Within r2SCAN+rVV10, neutral interstitial O (O_i) in FeNi [R-3m, rhombohedral] (supercell size: 32 atoms, chemical potential limit: Ni-rich) (remark: doubtful: it includes the strain energy of another functional's geometry) is found to have a formation energy of -0.15 eV. Neutral interstitial O (O_i) in Ga3AlO6 [Cm, monoclinic] (cell size N_atoms = 30) was studied in PBEsol, where its maximum atomic displacement in the host lattice equals 0.632 Å. TaNb2Ru9 [P-3m1, trigonal] was studied in PBEsol, where its cell length a equals 5.444 Å, its unit cell dimension c equals 6.671 Å, its ρ equals 12.38 g/cm³, its mean nearest-neighbour distance equals 2.721 Å and its minimum nearest-neighbour distance equals 2.721 Å. Within SevenNet-l3i5 (machine-learned potential), the (11-20) face of Ge3SSeTe [P3m1, trigonal] (thickness t = 4.0 Å) (remark: doubtful: the cells may differ in a second way, such as a distortion that only some of them made, so their differences needn't come from the stated change) is found to have a surface energy per unit area of 0.14 J m-2. Within LDA, the (010) face of Sc2InAlN4 [C2/m, monoclinic] (thickness t = 7.9 Å) is found to have a calculated lowest direct band-gap energy E_dir of 0.649 eV. Within PBEsol, a Fe-for-Mo substitution (FeMo) (next to 3 S, 2 Se and 1 Te) in a sheet of Mo2S2SeTe (with 25% iron) is found to have a calculated ε(lowest unoccupied) − ε(highest occupied) of 0.000 eV. Within PBE, a neutral Sn-site vacancy (VSn) (site 2 of 2) in Ag3Cu3Sn2 [Pmm2, orthorhombic] (-0.75% biaxial strain in the (100) plane of the ordered structure, 32-atom supercell, referenced to the pure elements) (remark: doubtful: it includes the strain energy of another functional's geometry) is found to have a formation energy of 0.54 eV. Fe2CoPt [Cmcm, orthorhombic] was studied in EAM (force field), where its average volume per atom equals 11.6 A^3/atom. Within PBE+D3(BJ), a neutral Sb-site vacancy (VSb) (site 2 of 2) in Bi2SbTe3 [P3m1, trigonal] (cell size N_atoms = 36) (remark: doubtful) is found to have a net magnetic moment of the simulation cell (spin only) of 0.327 Bohr magnetons and a maximum local spin moment of 0.024 Bohr magnetons. Within r2SCAN, a (001) thin film of RbBH4 (thickness: approx. 10 Å, indexing: ordered cell, substitution: F for outermost H) is found to have a valence band maximum below the vacuum level of 6.58 eV. Within r2SCAN, the (100) surface of In4GaP2As3 [Imm2] (8.5 Å film) is found to have a valence band maximum below the vacuum level of 5.24 eV. Si substituting for N (next to 6 Sc) in Sc3AlN4 [Pm-3m] (1 in 16) was studied in AM05 (remark: doubtful: it includes the strain energy of another functional's geometry), where its substitution energy E_sub equals 7.98 eV. Within RPBE, the (110) surface of BaZnF4 [Cmc21] (4.0 Å film) (remark: doubtful: it includes the strain energy of another functional's geometry) is found to have a surface energy per unit area of 0.38 J m-2. Within WC, the (010) surface of TiNbSi2 [Cmmm] (6.7 Å film) is found to have a calculated electronic band gap of 0.00 eV. MgSn2ZnO4 [P4/mmm, tetragonal] was studied in RPBE (remark: doubtful: the cell and its end members may not have kept one structure), where its enthalpy of mixing ΔH_mix from the Pm-3m end members Mg3ZnO4 and Sn3ZnO4 equals 153.1 meV per atom. Within r2SCAN, Li4Nb3Mn3Te2O16 [Cm, monoclinic] (remark: not the ground state) is found to have a cell length a of 10.96 Å, a unit-cell parameter b of 6.024 Å and a unit cell dimension c of 10.47 Å. Within PBE, Ge2Si3C3Sn2 [R3m, rhombohedral] is found to have an average volume per atom of 17.2 A^3/atom. The (10-10) surface of Ti3CN2 [P-3m1] (7.8 Å film) was studied in PBEsol, where its mean nearest-neighbour distance equals 1.971 Å, its film thickness measured between the outermost atomic centers equals 6.542 Å and its minimum nearest-neighbour distance equals 1.884 Å. A neutral Cu-on-Hf antisite (CuHf) in Cu2ZnHfS4 [I-4, tetragonal] (cell size N_atoms = 32) was studied in PBEsol, where its calculated max. energy gap near E_F equals 1.069 eV and its calculated ε(lowest unoccupied) − ε(highest occupied) equals 0.000 eV. Within PBE, the (11-20) face of Be3CdS2Te2 [R3m, rhombohedral] (thickness t = 9.8 Å) is found to have an electron affinity (EA) of 3.54 eV. Within WC, Al2InB3SbAs5 [Cm, monoclinic] is found to have a calculated electronic band gap of 0.47 eV. Within LDA, the (010) face of FeNiSi2 [Pmn2_1, orthorhombic] (thickness t = 5.3 Å) (remark: doubtful) is found to have a N(E) within ~0.2 eV of E_F of 1.397 states/eV per atom. In substituting for Mo (site 1 of 4) in Mo4SSeTe6 [Pm] (1 in 8) was studied in LDA, where its calculated ε(lowest unoccupied) − ε(highest occupied) equals 0.000 eV. RbO [Immm, orthorhombic] was studied in MACE-MPA-0 (machine-learned potential), where its formation energy per atom equals -1.13 eV/atom. In experiments on it, the formation enthalpy is -472 kJ/mol for Rb2O2 (298 K). A neutral O vacancy in rutile MoO2 [P42/mnm] (24-atom cell) was studied in PBE (remark: doubtful), where its N(E) within ~0.4 eV of E_F equals 0.478 states/eV per atom, its spin polarisation in the vicinity of the Fermi level equals 18.30 %, its net magnetic moment of the simulation cell (spin only) equals 7.066 Bohr magnetons and its maximum local spin moment equals 1.674 Bohr magnetons. Cs4HfZrI7Br5 [P1, triclinic] was studied in PBEsol (remark: doubtful), where its harmonic mean of the directional hole effective masses equals 0.744 m0. Within Stillinger-Weber (force field), Zn2SeTe [P3m1, trigonal] is found to have a G_H of 32.73 GPa, an E_VRH of 86.17 GPa, an elastic stiffness constant C11 of 132.4 GPa, an elastic stiffness constant C12 of 63.29 GPa, an elastic stiffness constant C13 of 49.14 GPa and an elastic stiffness constant C33 of 118.8 GPa. The (11-20) surface of MnFe3 [P-6m2] (3.7 Å film) was studied in PBEsol (remark: doubtful), where its WF equals 4.57 eV. Within r2SCAN, a Co-for-Ni substitution (CoNi) in AgNiAl [I4mm, tetragonal] (on 1 of 9 sublattice sites) is found to have a N(E) within ~0.4 eV of E_F of 0.373 states/eV per atom, a spin polarisation in the vicinity of the Fermi level of -3.24 %, a net magnetic moment of the simulation cell (spin only) of 1.478 Bohr magnetons and a maximum local spin moment of 1.444 Bohr magnetons. ferroelectric LiNbO3 was studied in PBEsol, where its calculated electronic band gap equals 3.47 eV. When it is measured, the optical gap is 3.7 eV (298 K). The (010) surface of Ge2ScSbTe5 [Cm] (5.9 Å film) was studied in r2SCAN, where its calculated lowest direct band-gap energy E_dir equals 1.080 eV. A Sb-for-Se substitution (SbSe) (next to 3 W) in WSnSe4 [P-6m2, hexagonal] (with 6.25% antimony) was studied in PBEsol (remark: doubtful: the average over energy may be far from the value at the Fermi level itself, and can even change the other way), where its N(E) within ~0.4 eV of E_F equals 0.337 states/eV per atom.